Simulation summary

Q: What does WC give for TiPtSi [Pnma, No. 62]?
A: The ΔHf is -1.06 eV per atom.

Q: What does LDA give for PbSi4CGe4 [R3m, No. 160]?
A: The ΔHf is 0.41 eV per atom.

Task: estimate the LDA result for ordered Ga0.625Al0.375S [P3m1, No. 156].
Answer: electron effective mass m* 0.60 mₑ

Q: What does PBE+D3(BJ) give for B8 barium monoxide (-1% biaxial strain in the (0001) plane)?
A: The strain energy per atom is 2.245 meV per atom and the mean in-plane normal stress in the tension-positive convention is -1.646 GPa.

Q: What does PBE give for GeTiO3 [P4mm, No. 99]?
A: The mass per unit volume is 4.218 g/cm3, the mean nearest-neighbour distance is 1.919 Å, the unit-cell edge length a is 3.755 Å, the cell length c is 4.705 Å and the ⟨dNN⟩ (Ge site, 8-fold coordination) is 2.558 Å.

Task: estimate the PBE result for ordered Hf0.5Zr0.5 [P-6m2, No. 187].
Answer: electronic density of states near the Fermi level (within about 0.2 eV) 0.911 states/eV per atom and average Fermi velocity 3.301 10⁵ m/s

Task: estimate the GLLB-SC result for Al2O3 [R3m] (+1.2% uniaxial strain along [0001]).
Answer: calculated energy gap 7.30 eV
In the lab, unstrained Al2O3 (phase not stated) shows a band gap of 9.0 eV (bulk).

Q: What does PET-MAD-S 1.6+D3(BJ) (machine-learned potential) give for SnGeSSe3 [Pm]?
A: The V/N is 23.6 A^3/atom.